Simulation summary

rutile MoO2 (P42/mnm), (110) surface, 13.1 Å film | HISS | largest on-site spin moment: 1.536 μ_B
tetragonal PaCl4(001) slab (I41/amd, #141), 7.5 Å thick layer | r2SCAN meta-GGA | largest on-site spin moment: 1.104 μ_B
cubic Mn2FeAl (F-43m, #216) | r2SCAN meta-GGA (remark: doubtful: a reported test of magnetic order or of stability may not show what is said of it) | largest on-site spin moment: 3.522 μ_B
rhombohedral NiCuF6(11-20) slab (R-3, #148), 4.9 Å thick layer | r2SCAN meta-GGA | largest on-site spin moment: 2.032 μ_B
tetragonal NpS2(001) slab (P4/nmm, #129), 7.5 Å thick layer | HISS | largest on-site spin moment: 3.605 μ_B
tetragonal Rb2MgMnF6 (P4/mmm, #123) | HSE06 hybrid DFT (remark: not the ground state) | largest on-site spin moment: 4.232 μ_B
perovskite RbMnF3 (Pm-3m) | HSE06 hybrid DFT (remark: not the ground state) | largest on-site spin moment: 4.654 μ_B
orthorhombic Fe2ZrO5 (Cmcm, #63) | DFT (PBEsol) | largest on-site spin moment: 3.700 μ_B
CsCrVCl6 (P312) | r2SCAN meta-GGA | largest on-site spin moment: 2.967 μ_B
tetragonal FeCo3Al2 (P4/mmm, #123), point defect Cu_Co (8-fold site), 1-in-12 replacement | HSE06 hybrid DFT | largest on-site spin moment: 3.254 μ_B
rhombohedral CsCrSe2(11-20) slab (R-3m, #166), 3.9 Å thick layer | DFT (PBEsol) | largest on-site spin moment: 2.869 μ_B
rhombohedral CsNdS2(11-20) slab (R-3m, #166), 6.3 Å thick layer | DFT (PBEsol) | largest on-site spin moment: 2.979 μ_B
tetragonal MnFe5Ni4 (P4mm, #99) | HSE06 hybrid DFT | largest on-site spin moment: 3.735 μ_B
wolframite-type GaTaO4 (P2/c, #13), point defect Lu_Ta, 1-in-8 replacement | r2SCAN meta-GGA | largest on-site spin moment: 0.576 μ_B
monoclinic Ba2CuP2O8(001) slab (C2/m, #12), 6.6 Å thick layer | DFT (PBEsol) (remark: not the ground state) | largest on-site spin moment: 0.612 μ_B
trigonal Ba3TiFe2O9 (P-3m1, #164) | rSCAN | largest on-site spin moment: 3.703 μ_B
triclinic Cd2CuP2O8(001) slab (P-1, #2), 6.5 Å thick layer | HISS | largest on-site spin moment: 0.794 μ_B
cubic perovskite TlMnCl3 (Pm-3m) | r2SCAN meta-GGA | largest on-site spin moment: 4.486 μ_B; vs experimental value: TlMnCl3 (phase not stated): ordered moment = 4.7 μB (for Mn, 4.2 K, neutron diffraction)
rhombohedral ordered MgSe0.5Te0.5 (R-3m, #166), neutral point defect Mg_i, simulation box of 52 atoms | AM05 | largest on-site spin moment: 0.000 μ_B
trigonal VMo2CrN4 (P3m1, #156), neutral vanadium on the Mo site (site 1 of 2), simulation box of 32 atoms | DFT (PBEsol) (remark: doubtful) | largest on-site spin moment: 1.052 μ_B
tetragonal Sr2CoWO6(100) slab, 5.5 Å thick layer | HSE06 hybrid DFT (remark: not the ground state) | largest on-site spin moment: 2.478 μ_B
tetragonal Tl2MnBr4Cl2 (I4/mmm, #139) | HSE06 hybrid DFT | largest on-site spin moment: 3.357 μ_B
monoclinic GdTaO4 (P2/c, #13) | PBEsol+SOC | largest on-site spin moment: 6.742 μ_B | magnitude of the largest atomic orbital magnetic moment: 0.015 μ_B
BaCuCrTe3 (P21/m) | DFT-LDA | largest on-site spin moment: 3.157 μ_B